At the BEEF-vdW on rescaled rev-vdW-DF2 geometries level, Nb in place of one Mo atom 5.0 Å below the Si-terminated tetragonal MoSi2(112) surface (remark: the same calculation in rev-vdW-DF2 missed its lab check on pure metals) shows an E_sub (Nb replacing Mo, solid Nb and Mo as references) of 0.30 eV.